Computed values

LDA run on GaS, two-dimensional crystal finished: IP = 6.31 eV
BLYP run on W₂MoS₃Se₃, two-dimensional crystal (remark: doubtful) finished: IP = 5.13 eV
PBEsol run on Ga₂TeSe, two-dimensional crystal (remark: doubtful) finished: IP = 5.44 eV
HSE06@PBE run on Sb₂OTe₂, two-dimensional crystal, +0.75% biaxial strain in its plane finished: IP = 5.06 eV
r2SCAN run on InS, sheet finished: IP = 6.68 eV
HSE03 run on ZrSnS₂Se₂, two-dimensional crystal, +1% uniaxial strain along a shortest lattice vector (remark: doubtful) finished: IP = 6.45 eV
PBE run on PbCl₂, two-dimensional crystal finished: IP = 7.48 eV
PBEsol run on GeBiSbTe₄, two-dimensional crystal (remark: doubtful) finished: IP = 5.25 eV
PBEsol run on In₃GaSe₄, two-dimensional crystal, +2% biaxial strain in its plane finished: IP = 5.86 eV
PBE run on WMoS₄, two-dimensional crystal, +3% uniaxial strain in its plane, at right angles to a shortest lattice vector, other dimensions held finished: IP = 5.80 eV
PBEsol run on CdSn₅O₆, two-dimensional crystal, on the lattice of MgSn5O6 (remark: doubtful) finished: IP = 4.98 eV
r2SCAN run on SnO, two-dimensional crystal finished: IP = 5.67 eV
optB86b-vdW run on WTiMoS6, sheet, -0.5% uniaxial strain in its plane, at right angles to a shortest lattice vector finished: IP = 6.27 eV
PBE run on Mo₂SeTe₃, two-dimensional crystal, +0.5% uniaxial strain along a shortest lattice vector (remark: doubtful) finished: IP = 5.11 eV
PBE run on WTe2, sheet finished: IP = 4.64 eV
rVV10 run on HfZrSe₄, two-dimensional crystal, +3% uniaxial strain along a shortest lattice vector finished: IP = 5.48 eV